First-principles data

Crystal; Case; Method; Remark; Zr 3d5/2 CLS relative to Zr coordinated to 4 Cl in an isolated ZrCl4 molecule [eV]
NH2/H-terminated Si(100)-(2×1) (one of each per dimer, all NH2 on the same side of the dimer row); Zr atom (bonded to 4 Cl, and to 2 N of the surface) of intact adsorbed ZrCl4, coverage 0.85 × 10¹⁴ cm⁻²; PBEsol ΔSCF on r2SCAN+rVV10 geometries; "not checked against measurements; less sure, as electrons probably drifted into a level that the hole pulls down; less sure for a transition metal in a compound"; -3.12